Calculated properties

At the binary-encounter-Bethe (BEB) theory on G0W0 levels//ωB97X-D3(BJ) level, gaseous MoFCl3 (name: trichlorofluoromolybdenum) (remark: not checked against measurements) shows a total EI cross section (70 eV) of 15.7 Å², a total EI cross section (100 eV) of 15.3 Å², a total EI cross section (200 eV) of 12.3 Å², a total EI cross section (500 eV) of 7.26 Å² and a total EI cross section (1000 eV) of 4.42 Å². According to LC-ωPBE-D3(BJ)/SMD//B3LYP-D4, the aqueous cleavage of the Al-N bond of Al(OH)2(H2O)-NH2 (a cluster model of AlN) by HCl (3 further explicit waters, etchant at 1 mol/L, its parts already together, a path on which the metal first binds the new group) (remark: this method missed its lab check; the change with temperature is unreliable; the metal has fewer neighbors than in many solids, so may react far more easily than its film; the metal may hold too few waters; ωB97M-V's barriers on metals are below measured ones) has a log10(k<sub>Eyring</sub>/s⁻¹) per bond at 80 °C with 1 mol/L pre-associated etchant of 6.6. At the DFT (PBEsol) level, polar o-Hf<sub>0.5</sub>Zr<sub>0.5</sub>O<sub>2</sub> co-doped on the cation sublattice with Sr (6.25%) and W (6.25%) (zero stress, single Hf<sub>14</sub>Zr<sub>14</sub>Sr<sub>2</sub>W<sub>2</sub>O<sub>64</sub> SQS cell, homogeneous polarization switching with polar and spacer layers interchanged) (remark: not checked against measurements) shows a barrier height for polarization switching of 29.1 meV per formula unit, an end-point energy difference of the switching path (final minus initial) at fixed dopant arrangement of -6.8 meV per formula unit and a P<sub>s</sub> = ΔP/2 along the c axis of 52.7 μC cm⁻². According to CCSD(T)//ωB97X-D3(BJ), the gas-phase dissociative ionization e⁻ + YH(OEt)2 → Y(OEt)2⁺ + H + 2 e⁻ (remark: not checked against measurements) has a thermochemical onset at 0 K of 8.35 eV. According to DFT (r2SCAN), In (space group I4/mmm) (body-centred tetragonal structure, in shear on (011) along [11-1], other stresses relaxed) (remark: in r2SCAN the structure is unstable, or nearly so, even before it's strained) has a strain energy at 4.8% shear strain of 0.7 meV per atom. At the r2SCAN on r2SCAN+rVV10 geometries level, Se-doped 2H-MoS<sub>2</sub> (P63/mmc) with 1% of S sites substituted (3.7×10²⁰ cm⁻³) (bulk layered compound, periodic impurities in the neutral charge state, lattice vectors from r2SCAN+rVV10 before doping, SOC off) (remark: not checked against measurements) shows an E<sub>V</sub>(doped) − E<sub>V</sub>(undoped) with the host cores aligned of -0.001 eV, a spectral weight retained by the valence band edge of 100 %, a Se character of the VBM of 0.3 %, a doping-induced conduction band edge shift (aligned at the host cores) of -0.005 eV, a remaining spectral weight at the bottom of the conduction band of 100 % and a fraction of the conduction band edge state on selenium of 0.4 %. According to G0W0@ωB97X-D3(BJ)//ωB97X-D3(BJ), gaseous Hf(NCO)3 (name: tris(isocyanato)hafnium) (remark: not checked against measurements) has a BE of occupied level 1 (levels counted from the highest, degeneracies grouped) of 7.7 eV, a BE of occupied level 2 (levels counted from the highest, degeneracies grouped) of 11.4 eV, a BE of occupied level 3 (levels counted from the highest, degeneracies grouped) of 11.7 eV, a BE of occupied level 4 (levels counted from the highest, degeneracies grouped) of 16.1 eV, a BE of occupied level 5 (levels counted from the highest, degeneracies grouped) of 16.2 eV and a BE of occupied level 6 (levels counted from the highest, degeneracies grouped) of 16.4 eV. At the PBE0-D3(BJ)/SMD//B3LYP-D4 level, the aqueous cleavage of the Si-C bond of Si(OH)3-CH3 (a cluster model of a low-k organosilicate) by HF2⁻ (6 further explicit waters, etchant at 1 mol/L, an alternative to the lowest path found, associative path) (remark: this method missed its lab check) shows a Gibbs free energy barrier at 25 °C (largest rise from the reactants or any preceding minimum) of 156.4 kJ mol⁻¹. According to HSE06 on r2SCAN+rVV10 geometries, layered hexagonal AlN co-doped with 16.7 cat% Zn and 16.7 cat% Ti, held flat (Al<sub>32</sub>Zn<sub>8</sub>Ti<sub>8</sub>N<sub>48</sub> SQS supercell, one configuration, coherent with wurtzite (0001) at 0% biaxial strain) (remark: this method missed its lab check) has a theoretical electronic band gap (counting any defect levels) of 1.50 eV. According to DFT (r2SCAN), the As vacancy at the Ga core of the Frank partial of vacancy type in GaAs (space group F-43m) (Burgers vector 1/3⟨111⟩, line along ⟨110⟩, fault plane (111), lowest core structure found, one defect per 16.0 Å of line) (remark: this method missed its lab check in Si; includes the potential of a charged line, which depends on the cell; may include the metastable core's own relaxation) has a defect–dislocation binding energy at midgap E<sub>F</sub>, q = -1 at the core and q = +1 in the bulk, positive for attraction of 2.08 eV and a binding energy to the dislocation in charge state -1 (positive = attractive) of 2.26 eV. According to harmonic transition-state theory on optB88-vdW//rev-vdW-DF2, the reaction Si3H8* → SiH3SiH2* + SiH3* on Ni/Si-terminated NiSi(111) precovered with 1.9 (EtCp) per nm² (slab area 1.54 × 10⁻¹⁴ cm² per cell) (remark: the same calculation in rev-vdW-DF2 missed its lab check on clean surfaces' barriers; the barrier may be too high, as the path starts above the reactants' lowest state; the saddle has no imaginary mode on a rigid slab; an earlier saddle may be higher) has a log10 of the forward rate coefficient in s⁻¹ at 200 °C of 4.7, a log10 of the forward rate coefficient in s⁻¹ at 300 °C of 6.0, a log10 of the forward rate coefficient in s⁻¹ at 400 °C of 6.9, a log10 of the reverse reaction rate per site in s⁻¹ at unit coverages and 300 °C of -7.7 and a log10 of the reactive sticking coefficient at 300 °C, neglecting site blocking by the layer of -6.0. At the r2SCAN molecular dynamics level, the recoil ejection of O from the surface of initially clean Al(110) with 4.4 O atoms added per nm² (0.90 nm² slab at 0 K, outermost O launched along the outward normal, 2 bonds to substrate Al) (remark: this method missed its lab check on differences between elements' cohesive energies) shows a critical recoil energy of 10.4 eV and a threshold recoil energy divided by the unrelaxed removal energy of 1.22. At the HSE06-D3(BJ)//r2SCAN+rVV10 with a ωB97M-V cluster correction level, the reaction N-SiH(NH2)(NMe2)* + NH3 → N-SiH(NH2)2* + HNMe2 (co-reactant's ligand exchange; following N-H* + SiH(NMe2)3 → N-SiH(NMe2)2* + HNMe2 and then N-SiH(NMe2)2* + NH3 → N-SiH(NH2)(NMe2)* + HNMe2; the grafted Si is bonded to one NH of the surface) on β-Si<sub>3</sub>N<sub>4</sub>(0001) (NH<sub>2</sub>: 6.0/nm², NH: 6.0/nm²) (simulation box cross-sectional area: 1.50 nm2) (remark: r2SCAN+rVV10 missed its lab check on barriers) shows an intrinsic activation energy (adsorbed state to transition state) of 1.51 eV, an E<sub>TS</sub> relative to the separated reactants of 1.18 eV and a reverse energy barrier from the product state before desorption of 1.39 eV. At the rev-vdW-DF2 level, H2 adsorbed on Al/Ir-terminated IrAl(110) precovered with 11.7 H per nm² (1.02 nm² cell) (remark: this method missed its lab check on clean surfaces; it may split as it lands) shows a change in adsorption energy relative to the clean surface (positive = weaker binding) of -0.02 eV. According to DFT (r2SCAN), a metal with a share of the trapped electrons at an O vacancy (charge 0) in a-InGaZnO (In:Ga:Zn = 10:1:1) (remark: such values missed their lab check, which had only other elements; a learned potential made the glass; some sites may ionize in a larger cell; some sites include a lasting rearrangement of the glass) has an average absolute ¹¹⁵In quadrupole coupling constant C_Q over 42 sites occupied by In of 197 MHz, a ¹¹⁵In C_Q magnitude (min. of 42 In sites) of 63 MHz, a maximum magnitude of the ¹¹⁵In quadrupolar coupling constant C_Q over 42 In sites of 347 MHz, a standard deviation (1σ) of the magnitude of the ¹¹⁵In quadrupolar coupling constant C_Q over 42 In sites of 76 MHz, an average magnitude of C_Q = e²qQ/h for ¹¹⁵In over the 7 sites with In–O coordination number 3 of 271 MHz and an average magnitude of C_Q = e²qQ/h for ¹¹⁵In over the 24 sites with In–O coordination number 4 of 188 MHz. At the DD-PBE0 on r2SCAN geometries level, an extra Au atom in amorphous Al2O3 (charge +1, Fermi level at mid-gap, mean over cells' lowest sites) (remark: not checked against measurements; a learned potential made the glass) shows a dissolution energy with respect to a free Au atom of -0.64 eV. According to HISS, a silicon vacancy close to the Si(001)/HfSiO<sub>4</sub> interface (Si region, 4.6 Å from its upper (001) boundary with HfSiO<sub>4</sub> (interface no. 1), 4 Si in the site's first coordination shell) (remark: one site in one model; a nearby site is lower; a lower state of another sort isn't counted; not converged with the cell's size; the same calculation in HSE06 missed its lab check) has an effective correlation energy U_eff at charge state +1 of 0.35 eV, an effective correlation energy U_eff at charge state 0 of 0.73 eV and an effective correlation energy U_eff at charge state -1 of 0.40 eV. At the r2SCAN ΔSCF on HSE06 geometries level, an added O atom (bonded to 1 Si at 1.62 Å and 2 Hf at 2.04 to 2.29 Å; 1.1 Å into the amorphous HfO2 from the interface) at interstitial O (charge -2; 1.1 Å into the amorphous HfO2 from the interface) in a stack of amorphous HfO<sub>2</sub> film on amorphous SiO<sub>2</sub> (remark: atoms' shifts narrowly missed their lab check; one small model of the interface) shows an O 1s binding energy shift relative to the average inside the defect-free amorphous HfO<sub>2</sub> of -0.45 eV. At the ωB97X-D3(BJ) level, the product complex of the gas-phase protolysis GaF2I + HI → GaFI2 + HF (singlet) shows a H-F bond distance (bond that forms during the reaction) of 0.94 Å and a H-F Mayer bond order (bond formed by the reaction) of 0.90. At the DFT (r2SCAN) level, one H trapped in an O vacancy in amorphous SnO<sub>2</sub> (q = -1, H–Sn = 1.71 Å, nearest O at 2.54 Å from H) (remark: a learned potential made the glass; this method's wavenumbers just missed their lab check) shows a highest harmonic vibrational frequency of H of 1864 cm^-1 and a H Bader charge of -0.29 e. At the r2SCAN on HSE06 geometries level, the (Cu<sub>i</sub>–N<sub>O</sub>) defect complex in m-hafnium oxide (charge -1, spin 1/2, on the O site with 4 Hf at a mean 2.20 Å, about C1 symmetry, nucleus: O with 4 Hf at 2.06 to 2.34 Å and 1 Cu at 2.24 Å, 2.24 Å from the atom with the most spin) (remark: this charge is never the stable one) shows a ¹⁷O nuclear quadrupole coupling e²Qq/h of 1.22 MHz and a net unpaired spin inside the atomic Voronoi polyhedron of 0.070 electrons. At the harmonic transition-state theory on RPBE//rev-vdW-DF2 level, SiHBr<sub>3</sub>* dissociation to SiHBr<sub>2</sub>* and Br* on Mo/Si-terminated t-MoSi<sub>2</sub>(110) (remark: it probably has a faster way to split; the saddle is mainly another motion than the bond's breaking; further bonds break past the saddle) shows a log10 of the forward rate coefficient in s⁻¹ at 200 °C of 9.6, a log10 of the forward rate coefficient in s⁻¹ at 300 °C of 10.2, a log10 of the forward rate coefficient in s⁻¹ at 400 °C of 10.6, a log10 of the reverse reaction rate per site in s⁻¹ at unit coverages and 300 °C of 6.1 and a log10 of the reactive uptake coefficient per gas-surface collision at T = 300 °C of -0.1. According to r2SCAN on r2SCAN+rVV10 geometries, a C atom (bonded to 3 H and C) of intact adsorbed BuNH2 on adsorbate-free Co(0001) (adsorption density 1.19 nm⁻²) has a ground-state Bader charge of C of 0.02 e. According to DFT (r2SCAN), an O atom (neighbours Ga at 1.88 Å (which has 5 O), Ga at 1.89 Å (4 O), Ga at 1.95 Å (4 O); 2.91 Å from the defect) at an O vacancy (charge 0; the missing O was bonded to 3 Ga; nearest metals Ga at 2.1 Å, Ga at 2.1 Å, Ga at 2.3 Å, Ga at 3.0 Å and Ga at 3.2 Å) in a-Ga<sub>2</sub>O<sub>3</sub> (remark: such values missed their lab check; a learned potential made the glass) has a ¹⁷O QCC (C_Q) of 4.51 MHz and an EFG asymmetry parameter η of 0.45.